Calculations on Mg4PdIn (space group I4/mcm, no. 140) with DFT-r2SCAN yield a volume per atom of 21.3 Å³/atom.